Simulation summary

orthorhombic Mo1 Nb2 O8 [Cmm2, orthorhombic], +1% (001) biaxial strain by DFT (PBEsol) => volume 14.1 Å³ per atom
orthorhombic Co2 La2 Ni1 Pt1 [Pmma, orthorhombic], Pmma chemical order, 0% hetero-pairs by PBEsol+DMFT => largest lasting moment of a d shell in the paramagnet 0.655 μB, largest instantaneous moment of a d shell 1.560 μB, mass enhancement of the quasiparticles 2.006
tetragonal Au1 Ba1 Mg1 Si2 [I-4m2, tetragonal] by r2SCAN meta-GGA => elastic constant C33 129.1 GPa, elastic constant C44 61.31 GPa, Poisson's ratio (Hill average) 0.219, longitudinal speed of sound in a polycrystal 4.609 km/s, transverse speed of sound in a polycrystal 2.765 km/s, elastic Debye temperature 325.3 K
orthorhombic Fe3 Mn2 Pd3 [Pmmm, orthorhombic] by r2SCAN meta-GGA (remark: not the ground state) => longest distance from Fe to its first shell of neighbours 2.853 Å
tetragonal H8 Si1 [I-4m2, tetragonal], at a pressure of 0.5 GPa by DD-RSH-CAM => calculated band gap 11.08 eV
tetragonal Fe8 V1 [I4/mmm, tetragonal], +1.5% (001) biaxial strain by r2SCAN meta-GGA (remark: doubtful) => calculated band gap 0.00 eV
monoclinic Cu1 Ir1 Ti1 W1 [Pm, monoclinic], lattice fixed to that of TiWNiCu by r2SCAN meta-GGA => mean distance to the nearest neighbour 2.558 Å, mean distance from the Ir site to its first shell of neighbours 2.706 Å
tetragonal Ag2 Mg1 O4 Si1 [I-4, tetragonal] by TASK => electron effective mass 0.43 electron masses
rhombohedral Cr4 V3 [R-3, rhombohedral], +0.5% [0001] uniaxial strain by r2SCAN meta-GGA => volume 12.0 Å³ per atom
tetragonal Bi1 Cs1 Na2 Se4 [I-42m, tetragonal] by HSE06 hybrid DFT => calculated smallest direct gap 1.813 eV
orthorhombic Ti$_{3}$Sn, applied [100]–[010] shear of +3.38% by BEEF-vdW => density of states within about 0.2 eV of the Fermi level 1.040 states/eV per atom
Fe6GaGe [P4/mmm], +1.5% biaxial strain in the (001) plane by DFT (PBEsol) => lattice constant a 3.647 Å, lattice constant c 7.038 Å, density 8.470 g/cm³, mean distance to the nearest neighbour 2.532 Å, shortest distance from Fe to its first shell of neighbours 2.530 Å, longest distance from Fe to its first shell of neighbours 2.579 Å
trigonal B2 Ga1 N1 Sb2 [P3m1, trigonal] by HSE06 hybrid DFT => volume 16.0 Å³ per atom
monoclinic Mn1 Ni2 [P2$_{1}$/m, monoclinic], -1.5% [100] uniaxial strain by r2SCAN meta-GGA => calculated band gap 0.00 eV
trigonal Pt1 S6 Zr2 [P-31m, trigonal], -1% (0001) biaxial strain by HSE06+D3 => calculated smallest direct gap 2.226 eV, median energy of the optical transitions 4.876 eV, energy relative to the unstrained cell 1.882 meV/atom, mean in-plane stress, positive in tension -1.296 GPa
rhombohedral ordered Hg$_{0.25}$Cd$_{0.75}$Se$_{0.5}$Te$_{0.5}$ [R3m, rhombohedral], -1% (10-10) biaxial strain by PET-OMAD-S (machine-learned potential) => volume 31.0 Å³ per atom